crystal  case  theory  remark  result
wurtzite Al0.75Sc0.25N with Mg on 4.17% of the cation sites and Si on 4.17% of the cation sites  stress-free, one quasi-random Al32Sc12Si2Mg2N48 cell, lowest unconstrained path found for polarization reversal in 48 formula units  DFT (LDA)  not checked against measurements  energy barrier to polarisation reversal, ΔEb 73.5 meV per formula unit
polar orthorhombic (Pca21) Hf0.5Zr0.5O2 with Zn on 3.12% of the cation sites and compensating vacancies on 1.56% of the O sites  (001) film, +2% biaxial strain, Zr16Hf15ZnO63 SQS cell, homogeneous polarization switching via Pbcm with O crossing the cation planes  DFT-r2SCAN  not checked against measurements  energy barrier to polarisation reversal, ΔEb 167.4 meV per formula unit; E_reversed − E_initial (dopants fixed in place) 0.8 meV per formula unit; spontaneous polarization Ps (half the switched charge along c) 71.7 μC/cm²
HfO2 (polar orthorhombic, No. 29) doped with Y and V on 3.12% and 3.12% of the cation sites respectively  zero pressure, single Hf30YVO64 SQS realization, uniform (no nucleation or domain walls) switching through the tetragonal phase  DFT-r2SCAN  not checked against measurements; the tetragonal structure is distorted  energy barrier to polarisation reversal, ΔEb 52.8 meV per formula unit; E_reversed − E_initial (dopants fixed in place) -4.8 meV per formula unit; spontaneous polarization Ps (half the switched charge along c) 46.9 μC/cm²
polar orthorhombic (Pca21) ZrO2 with Sr on 3.12% of the cation sites, compensating vacancies on 1.56% of the O sites and uncompensated vacancies on 3.12% of the O sites  stress-free, one quasi-random Zr31SrO61 cell, uniform polarization reversal with the polar and spacer layers swapping roles  DFT-r2SCAN  not checked against measurements  energy barrier to polarisation reversal, ΔEb 39.4 meV per formula unit; E_reversed − E_initial (dopants fixed in place) 29.3 meV per formula unit; spontaneous polarization Ps (half the switched charge along c) 44.1 μC/cm²